Calculated properties

* TiS3, sheet: HSE06 calculated band gap 1.1 eV
* Ga3Al2Sb5 in Imm2: r²SCAN calculated band gap 0.9 eV [experiment: Al0.4Ga0.6Sb (alloy, F-43m): band gap = 1.16 eV (300 K, cast ingot, p-type 8.6e17 to 2.8e18 cm-3, optical)]
* Al6P2As3Sb in Cm: r²SCAN+D4 calculated band gap 1.8 eV
* TiO2 in Pnma: PBE+U calculated band gap 3.0 eV [experiment: TiO2 (anatase, I41/amd): band gap = 3.28 eV (commercial powder, 9 m2/g)]
* Mg3ZnTe2Se2 in Cmmm: optB88-vdW calculated band gap 0.0 eV
* BaSrZrTiO6 in F-43m: PW91 calculated band gap 2.5 eV
* HfSn2Se6 in C2/m, sheet, 1 layer: optB88-vdW calculated band gap 0.3 eV
* Y2BiO2 in I4/mmm, (100) surface, 9.7 Å film: PBE calculated band gap 0.0 eV [experiment: bulk Y2BiO2 (I4/mmm): band gap = 0 eV (a metal, no gap)]
* SrSnO3 in Imma: AM05 calculated band gap 1.7 eV [experiment: SrSnO3 (perovskite, Pnma): optical gap = 4.06 eV]
* As2Se3 in C2/m: HSE06@PBE calculated band gap 0.9 eV [experiment: As2Se3 (amorphous): optical gap = 1.75 eV (approximate)]
* scheelite-type SrMoO4 in I41/a: r²SCAN calculated band gap 4.2 eV
* Co2Ag2Al3 (010) in Cm, 4.3 Å thick film: PBE calculated band gap 0.0 eV